Within PBEsol on HSE06 geometries, an N vacancy with added Cl (charge 0; 1.9 Å into the amorphous SiO2 from the interface; nearest its centre are Cl at 0.0 Å, Si at 2.1 Å and Si at 2.2 Å) in a stack of Si₃N₄ capped with SiO₂ (remark: atoms' shifts narrowly missed their lab check; one small model of the interface; atoms move off their sites) is found to have an initial-state Si 2p BE with the defect minus that without it, for one atom 2.1 Å from the defect center of 1.33 eV, an initial-state Si 2p BE with the defect minus that without it, for one atom 2.2 Å from the defect center of 1.27 eV, an initial-state O 1s BE with the defect minus that without it, for one atom 2.7 Å from the defect center of -0.14 eV, an initial-state ΔBE(O 1s) due to the defect (single atom, 3rd highest ΔBE of 3 site types 2.8 Å from defect center) of 0.75 eV, a defect-induced chemical shift of the oxygen 1s binding energy (initial state, one atom, 2nd highest value among 3 environments at 2.8 Å from the defect centre) of 0.87 eV and a defect-induced ΔE_B(O 1s) (initial state, one atom 2.8 Å from the defect center, highest of 3 distinct values there) of 0.96 eV. Interstitial C (charge +2; 1.6 Å into the amorphous SiO2 from the interface; nearest its centre are C at 0.0 Å, O at 1.1 Å and C at 1.3 Å) in a stack of SiO₂ on (1-100) 4H-SiC was studied in PBEsol on HSE06 geometries (remark: atoms' shifts narrowly missed their lab check; one small model of the interface; includes a wider rearrangement of the stack; atoms move off their sites), where its initial-state Si 2p BE with the defect minus that without it, for one atom 3.4 Å from the defect center equals 0.67 eV, its initial-state O 1s BE with the defect minus that without it, for one atom 3.5 Å from the defect center equals 0.97 eV and its initial-state Si 2p BE with the defect minus that without it, for one atom 3.5 Å from the defect center equals 0.70 eV. Within PBEsol on HSE06 geometries, an O vacancy (charge +2; 3.1 Å into the amorphous SiO2 from the interface; nearest its centre are O at 1.3 Å, O at 2.1 Å and Si at 2.2 Å) in a stack of non-crystalline ZrO₂ layer over a non-crystalline SiO₂ underlayer (remark: atoms' shifts narrowly missed their lab check; one small model of the interface) is found to have an initial-state Si 2p BE with the defect minus that without it, for one atom 2.7 Å from the defect center of 0.40 eV, an initial-state O 1s BE with the defect minus that without it, for one atom 2.8 Å from the defect center of 0.71 eV, an initial-state O 1s BE with the defect minus that without it, for one atom 3.0 Å from the defect center of 0.35 eV, an initial-state Si 2p BE with the defect minus that without it, for one atom 3.0 Å from the defect center of 1.01 eV, an initial-state O 1s BE with the defect minus that without it, for one atom 3.1 Å from the defect center of 0.32 eV and an initial-state O 1s BE with the defect minus that without it, for one atom 3.3 Å from the defect center of 0.64 eV. Within PBEsol on HSE06 geometries, an O vacancy (charge 0; 4.6 Å into the amorphous SiO2 from the interface; nearest its centre are Si at 1.3 Å, Si at 1.4 Å and O at 2.2 Å) in a stack of HfO₂ (monoclinic, (001) orientation) on SiO₂ (amorphous) (remark: atoms' shifts narrowly missed their lab check; one small model of the interface) is found to have an initial-state Si 2p BE with the defect minus that without it, for one atom 1.3 Å from the defect center of -0.29 eV, an initial-state Si 2p BE with the defect minus that without it, for one atom 1.4 Å from the defect center of -0.25 eV, a defect-induced initial-state O 1s binding-energy shift averaged over 2 atoms 2.2 Å from the defect center of 0.06 eV, an initial-state O 1s BE with the defect minus that without it, for one atom 2.4 Å from the defect center of -0.03 eV, an initial-state O 1s BE with the defect minus that without it, for one atom 2.6 Å from the defect center of -0.01 eV and a change in O 1s binding energy on introducing the defect (initial-state model, single atom, lower in value of 2 kinds of site 2.7 Å from the defect centre) of -0.07 eV. A Si vacancy (charge 0; 2.1 Å into the Si from the interface; nearest its centre are Si at 1.3 Å, Si at 2.1 Å and Si at 2.2 Å) in a stack of SiO2 on Si(001) under 1.5% biaxial compression was studied in PBEsol on HSE06 geometries (remark: atoms' shifts narrowly missed their lab check; one small model of the interface), where its initial-state Si 2p BE with the defect minus that without it, for one atom 1.3 Å from the defect center equals 0.83 eV, its initial-state Si 2p BE with the defect minus that without it, for one atom 2.1 Å from the defect center equals 0.14 eV, its initial-state Si 2p BE with the defect minus that without it, for one atom 2.2 Å from the defect center equals -0.81 eV, its initial-state O 1s BE with the defect minus that without it, for one atom 2.3 Å from the defect center equals 0.10 eV, its initial-state Si 2p BE with the defect minus that without it, for one atom 2.4 Å from the defect center equals -0.24 eV and its initial-state O 1s BE with the defect minus that without it, for one atom 2.9 Å from the defect center equals -0.02 eV. Within PBEsol on HSE06 geometries, an O vacancy (charge 0; 1.8 Å into the amorphous SiO2 from the interface; nearest its centre are Si at 1.4 Å, Si at 1.4 Å and O at 2.4 Å) in a stack of SiO2 on Si0.75Ge0.25(001) strained to Si (remark: atoms' shifts narrowly missed their lab check; one small model of the interface; the alloy is an ordered stand-in) is found to have an initial-state Si 2p BE with the defect minus that without it, for one atom 3.8 Å from the defect center of 0.08 eV, an initial-state O 1s BE with the defect minus that without it, for one atom 3.8 Å from the defect center of 0.02 eV and an initial-state O 1s BE with the defect minus that without it, for one atom 3.9 Å from the defect center of -0.01 eV.